formula, symmetry, system, theory, result, lab value
tungsten(VI) oxide, No. 221, no spin, r2SCAN, calculated band-gap energy 0.94 eV, WO3 (P21/c): band gap 2.7 eV
ordered CdTe0.75S0.25, No. 215, -, a search for surface states (r2SCAN+rVV10), calculated in-gap extent of unoccupied surface states below the bulk CBM 0.00 eV; calculated in-gap extent of occupied surface states above the bulk VBM 0.02 eV; calculated total in-gap energy width of surface states 0.02 eV, -
VTi5C3, No. 12, -, r2SCAN, modulus of rigidity 50 GPa; Young modulus 135 GPa, -
Zn4SrGe3, No. 123, -, r2SCAN, magnetic moment per atom 0.00 μB/atom, -